Simulation summary

formula	space group	system	theory	result
LuFe6Ge3Si3	P-6m2	spins ferromagnetic	PBEsol	average volume per atom 12.7 Å³/atom
ordered PbZr0.5Ti0.5O3	P4mm	-	HSE06	computed electronic band gap 3.07 eV
NbTi3O8	Pmm2	+4.5% biaxial strain in the (100) plane	r2SCAN	longest O–neighbour distance in the first coordination sphere 2.144 angstrom; strain along the (100) plane normal -3.250 %
AlCoPtNi	Pmmm	-	PBEsol	formation enthalpy -0.45 eV atom⁻¹